First-principles data

1. α-cristobalite SiO2(101) with 4.9 single silanols per nm², band of the Si-O stretch of OH bonded to Si (the lower in wavenumber of 2 such; 2 modes per cell) at the reacting site after the step O-SiMe3* + Sn(NMe2)4 → O-Sn(NMe2)3* + SiMe3(NMe2) (earlier: SiMe3(NMe2) binds at O-H and loses NMe2 as HNMe2), 1.6 nm² cell: rev-vdW-DF2 (remark: such values missed their lab check in r2SCAN+rVV10; the product may have lower forms) intensity-weighted band center in the harmonic approximation 881 cm-1